B1 N1 (F-43m), (Be_B–C_N) defect complex, in the q = 0 charge state | DFT-r2SCAN | Bader charge of B (mean over 3 atoms 2.0 Å from the defect's centre) 2.12 e | Bader charge of N (mean over 3 atoms 2.0 Å from the defect's centre) -2.22 e | Bader charge of B (mean over 2 atoms 2.7 Å from the defect's centre) 2.20 e | Bader charge of N (mean over 3 atoms 3.2 Å from the defect's centre) -2.10 e | Bader charge of B (mean over 3 atoms 3.2 Å from the defect's centre) 2.19 e